DFT results

1. α-quartz SiO2 (P3221), vacancy of O next to a vacancy of Si, charge +1, spin 1/2, about C1 symmetry, nucleus: O with 2 Si at 1.58 to 1.62 Å, 2.39 Å from the atom with the most spin: DD-PBE0 on HSE06 geometries (remark: this charge is never the stable one) a_iso(¹⁷O) -6.79 MHz, ¹⁷O anisotropic HFCC A_aniso (A∥ = A_iso + 2A_aniso) -6.05 MHz, e²qQ/h for ¹⁷O -5.11 MHz, net spin within the atom's Voronoi cell 0.029 electrons
2. monoclinic hafnium(IV) oxide (P2_1/c), nearest-neighbor N_O–Si_Hf pair, charge +2, spin 1/2, on the O site with 3 Hf at a mean 2.08 Å, about C1 symmetry, nucleus: O with 1 N at 1.36 Å and 2 Hf at 2.07 to 2.18 Å, 1.36 Å from the atom with the most spin: r2SCAN on HSE06 geometries (remark: in a test radical the isotropic part was over 25% off the all-electron value) a_iso(¹⁷O) -29.5 MHz, ¹⁷O anisotropic HFCC A_aniso (A∥ = A_iso + 2A_aniso) -30.1 MHz